Computed values

Formula	Space group	Case	Theory	Result
defect chalcopyrite HgGa2S4	I-4	-	DFT (PBEsol)	total (electronic + ionic) dielectric constant 11.7
antimony	No. 221	at 1.5 gigapascals	LAK	density of states within about 0.2 eV of the Fermi energy 0.464 states/eV per atom; average electron speed at the Fermi level 16.07 10⁵ m/s